| formula | space group | case | theory | remark | result | experiment |
|---|---|---|---|---|---|---|
| Li3IrPd2 | P-6m2 | - | DFT-r2SCAN | - | resistivity anisotropy ρ_max/ρ_min 36.62; electron transport lifetime τtr at 300 K (Drude model, r2SCAN) 21.1 fs; r2SCAN resistivity of a square wire of width 8 nm at 300 K 8.7 μΩ cm | - |
| K2LiCaAu | #11 | - | time-dependent r2SCAN | - | main peak position of the TDDFT energy-loss function 3.8 eV | - |
| TiGeO4 | #30 | - | DFT-r2SCAN | - | ΔEf -2.54 eV/atom | - |
| La3Mg2In | #164 | - | isotropic Eliashberg theory in r2SCAN | - | isotropic Eliashberg Tc 2.0 K | - |
| K5CdAs2 | #164 | - | r2SCAN+rVV10 | - | flat-surface absorptance averaged over the solar spectrum 79 %; −ε1/ε2 at 1550 nm 0.00; reflectivity R(λ = 1550 nm) 28 %; visible light transmission (VLT) at 10 nm film thickness 60 %; polarised reflectance contrast ΔR at 1550 nm 3 points; ratio of the second-largest to the largest principal plasma energy 1 | - |
| La2Rh3Cd4O2 | #139 | - | DFT-r2SCAN | - | ρ 8.22 g/cc; E_compound − E_competing phases 285 meV atom⁻¹; cohesive energy 4.17 eV/atom; density of states at the Fermi level 0.42 per eV per atom | - |
| Ti5Ga3H | P63/mcm | - | a learned potential, quasi-harmonic to first order, on a structure that the potential relaxed and DFT didn't | - | average linear thermal expansion coefficient at 300 K (machine-learning potential) 11.3 ppm/K; average coefficient of linear thermal expansion between 300 and 1000 K from a machine-learned interatomic potential 12.5 ppm/K; average Grüneisen parameter at 300 K from a machine-learning potential 1.69; αV KT (300 K, ML potential) 4.18 MPa/K; lattice thermal expansion coefficient (1/a)(da/dT) at 300 K with an ML potential 9.1 ppm/K; MLIP-predicted axial thermal expansion coefficient αb at 300 K 9.1 ppm/K | - |
| KGeTe | #63 | wavelength: 633, thickness: 10 | DFT-PBEsol | - | CIE 1976 a,b chroma 10; flat-surface absorptance averaged over the solar spectrum 66 %; visible light transmission (VLT) at 10 nm film thickness 69 %; width of the hyperbolic energy window 0.79 eV; polarised reflectance contrast ΔR at 633 nm 28 points | - |
| scheelite-type silver periodate | - | - | r2SCAN+rVV10 | - | calculated band gap 0.29 eV | band gap = 1.69 eV (direct) |
| Cs2CaPbH6 | #123 | - | DFT-HSE06 | - | Eg^HSE06 0.63 eV | - |
| LuFeB2 | #62 | - | a learned potential, quasi-harmonic to first order, on a structure that the potential relaxed and DFT didn't | - | average linear thermal expansion coefficient at 300 K (machine-learning potential) 7.8 ppm/K; average coefficient of linear thermal expansion between 300 and 1000 K from a machine-learned interatomic potential 9.1 ppm/K; average Grüneisen parameter at 300 K from a machine-learning potential 1.32; αV KT (300 K, ML potential) 3.73 MPa/K; lattice thermal expansion coefficient (1/a)(da/dT) at 300 K with an ML potential 9.6 ppm/K; MLIP-predicted axial thermal expansion coefficient αb at 300 K 6.9 ppm/K | - |
| CsVB2O6 | #9 | - | DFT-r2SCAN | - | ΔEf -2.55 eV/atom | - |
| KNa2HS2 | #186 | - | DFT-r2SCAN | - | volume 23.3 Å3/atom | - |
| Y5S7 | #12 | - | DFT-r2SCAN | - | lowest plasma energy Ep over electric-field directions 0.95 eV; flat-surface absorptance averaged over the solar spectrum 77 %; −ε1/ε2 at 633 nm 0.00; reflectivity R(λ = 633 nm) 13 %; visible light transmission (VLT) at 10 nm film thickness 89 %; polarised reflectance contrast ΔR at 633 nm 7 points | - |
| SrGaGeH | #156 | - | r2SCAN+rVV10 | - | volume 18.9 Å3/atom | - |
| ScTa3 | #225 | - | DFT-r2SCAN | - | ΔEf 0.23 eV/atom | - |
| CsNaTiO3 | Cmcm | - | G0W0 from r2SCAN | - | lowest direct r2SCAN+G0W0 bandgap 6.05 eV; ΔEg (direct minus fundamental, G0W0 from r²SCAN) 0.06 eV | - |
| LiCaP | Pnma | - | DFT-r2SCAN | - | volume 19.0 Å3/atom | - |
| Li2Cd3SiAs4 | #111 | - | DFT-r2SCAN | - | ρ 5.06 g/cc; E_compound − E_competing phases 41 meV atom⁻¹; cohesive energy 2.65 eV/atom | - |
| Pt2P3S | #2 | - | DFT-r2SCAN | - | total magnetic moment per atom 0.00 μ_B/atom | - |
| La2ScMg | #225 | - | isotropic Eliashberg theory in PBEsol | - | isotropic Eliashberg Tc 2.6 K | - |
| spinel zinc aluminum selenide | - | - | DFT-r2SCAN | without LO-TO splitting | maximum zone-center phonon frequency (no LO-TO splitting) 385 1/cm | - |
| NiPtP4 | P2/m | - | r2SCAN+rVV10 | - | volume 14.9 Å3/atom | - |
| NaCdAs | #62 | - | a calculation of effective masses (r2SCAN on HSE06+D3's structure, without spin-orbit coupling) | - | average hole effective mass 0.53 m_e; electron density-of-states effective mass 0.04 m_e; electron effective mass in the lightest direction 0.04 m_e; maximum directional electron effective mass 0.05 m_e; splitting between the lowest and next conduction bands at the conduction band minimum 0.45 eV; hole DOS mass 0.82 m_e | - |
| delafossite YCuO2 | R-3m | - | DFT-r2SCAN | - | ρ 5.00 g/cc; E_compound − E_competing phases 21 meV atom⁻¹; cohesive energy 6.02 eV/atom | - |
| GaSiP | Imm2 | - | DD-r2SCANH with spin-orbit coupling | - | energy by which the lowest direct gap exceeds the band gap with the DD-r2SCANH functional 0.49 eV | - |
| Th3RuAl3Si2 | #189 | - | DFT-r2SCAN | - | volume 21.1 Å3/atom | - |
| AgGe2SbTe4 | #160 | - | DFT-r2SCAN | - | ρ 6.58 g/cc; cohesive energy 2.83 eV/atom | - |
| HfP2 | P4/nmm | - | DFT-PBEsol | - | total magnetic moment per atom 0.00 μ_B/atom | - |
| BaTeS3 | #160 | - | DFT-r2SCAN | - | ρ 3.90 g/cc; E_compound − E_competing phases 220 meV atom⁻¹; cohesive energy 3.48 eV/atom | - |
| 1T-PtSe2 | P-3m1 | - | HSE06 with spin-orbit coupling | - | HSE06 band gap including spin–orbit coupling 0.19 eV; E_inv (HSE06, negative for inverted bands) 1.90 eV; topological gap (HSE06) 0.00 eV | - |
| AgMo6Se2S6 | R-3 | - | DFT-r2SCAN | - | degree of current spin polarization (negative when minority-spin dominated) 0.0 %; minimum directional plasma frequency 1.62 eV; ħω_p (largest principal component) 1.95 eV; ρλ 35.9 10⁻¹⁶ Ω m²; resistivity–mean free path product along the most favorable axis 30.5 10⁻¹⁶ Ω m²; resistivity × electron MFP, worst axis 39.4 10⁻¹⁶ Ω m² | - |